DFT results

t-phase HfO2 (space group P42/nmc), clamped to the polar phase's (001) plane at 0% biaxial strain, in its own lowest orientation | DFT (LDA) (remark: not checked against measurements) | average ion-clamped dielectric constant ε∞ 5.19
P42/nmc-phase Hf0.5Zr0.5O2 whose cation sites are 12.5% Gd and whose O sites are 3.12% vacant, the vacancies compensating the dopant, clamped to the polar phase's (001) plane at -2% biaxial strain, in its own lowest orientation, one quasi-random Hf14Zr14Gd4O62 cell | DFT-r2SCAN (remark: not checked against measurements; the tetragonal cell is distorted, and is tetragonal only on average; nearer to cubic than to tetragonal) | average ion-clamped dielectric constant ε∞ 4.79
tetragonal (P42/nmc) ZrO2 with Ge on 12.5% of the cation sites, with the dopants filling adjacent cation planes in turn, normal to the polar phase's c axis, stress-free, Zr28Ge4O64 cell | DFT-r2SCAN (remark: not checked against measurements; the tetragonal cell is distorted, and is tetragonal only on average) | average ion-clamped dielectric constant ε∞ 4.94
P21/c monoclinic phase of HfO2 with Al dopants on 6.25% of cation sites and P co-dopants on 6.25%, stress-free, one quasi-random Hf28Al2P2O64 cell | r2SCAN+rVV10 (remark: not checked against measurements) | average ion-clamped dielectric constant ε∞ 4.36
monoclinic (P21/c) ZrO2 with Al on 6.25% of the cation sites and V on 6.25% of the cation sites, stress-free, one quasi-random Zr28Al2V2O64 cell | DFT (LDA) (remark: not checked against measurements) | average ion-clamped dielectric constant ε∞ 5.48
tetragonal (P42/nmc) ZrO2, stress-free | DFT-PBEsol (remark: not checked against measurements) | average ion-clamped dielectric constant ε∞ 5.59
polar orthorhombic (Pca21) Hf0.5Zr0.5O2 with Ge on 3.12% of the cation sites, stress-free, one quasi-random Zr16Hf15GeO64 cell | r2SCAN+rVV10 (remark: not checked against measurements) | average ion-clamped dielectric constant ε∞ 4.88
La,Ga-codoped polar orthorhombic (Pca2_1) Hf0.5Zr0.5O2 with La on 3.12% and Ga on 3.12% of the cation sites and compensating vacancies on 1.56% of the O sites, stress-free, one quasi-random Hf15Zr15LaGaO63 cell | DFT-HSE06 (remark: not checked against measurements) | average ion-clamped dielectric constant ε∞ 4.53
Hf0.5Zr0.5O2:(Ga,Ta) in the polar Pca2₁ phase, on 12.5% and 12.5% of cation sites respectively, stress-free, one quasi-random Hf12Zr12Ga4Ta4O64 cell | DFT-PBEsol (remark: not checked against measurements) | average ion-clamped dielectric constant ε∞ 5.37
tetragonal (P42/nmc) HfO2 with uncompensated vacancies on 6.25% of the O sites, stress-free, Hf32O60 cell | r2SCAN+rVV10 (remark: not checked against measurements; the tetragonal cell is distorted, and is tetragonal only on average) | average ion-clamped dielectric constant ε∞ 5.73
tetragonal P42/nmc ZrO2 with Ce substituting 6.25% of the cations, clamped to the polar phase's (111) plane at -3% biaxial strain, in its own lowest orientation, one quasi-random Zr30Ce2O64 cell | DFT (LDA) (remark: not checked against measurements; the tetragonal cell is distorted, and is tetragonal only on average) | average ion-clamped dielectric constant ε∞ 5.60
Al-doped m-Hf0.5Zr0.5O2 (P21/c), 6.25 cat% Al, with 1.56% compensating O vacancies, clamped to the polar phase's (111) plane at +1% biaxial strain, in its own lowest orientation, one quasi-random Hf15Zr15Al2O63 cell | r2SCAN+rVV10 (remark: not checked against measurements; the monoclinic phase is strongly distorted) | average ion-clamped dielectric constant ε∞ 4.64
polar orthorhombic (Pca21) Hf0.5Zr0.5O2 with Gd on 6.25% of the cation sites, Ga on 6.25% of the cation sites and compensating vacancies on 3.12% of the O sites, stress-free, one quasi-random Hf14Zr14Gd2Ga2O62 cell | r2SCAN+rVV10 (remark: not checked against measurements) | average ion-clamped dielectric constant ε∞ 4.77
polar orthorhombic (Pca21) ZrO2 with Ga on 6.25% of the cation sites and Nb on 6.25% of the cation sites, stress-free, one quasi-random Zr28Ga2Nb2O64 cell | DFT-PBEsol (remark: not checked against measurements) | average ion-clamped dielectric constant ε∞ 5.58
Al-doped polar orthorhombic ZrO2 (Pca2₁) with Al on 12.5% of cation sites, compensating vacancies on 3.12% of O sites, and the dopants filling adjacent cation planes normal to b in turn, stress-free, Zr28Al4O62 cell | DFT-r2SCAN (remark: not checked against measurements; the polar phase is strongly distorted) | average ion-clamped dielectric constant ε∞ 4.78
Ca-doped m-ZrO2 (P21/c), 6.25 cat% Ca, with 3.12% compensating O vacancies, stress-free, one quasi-random Zr30Ca2O62 cell | DFT-r2SCAN (remark: not checked against measurements) | average ion-clamped dielectric constant ε∞ 4.71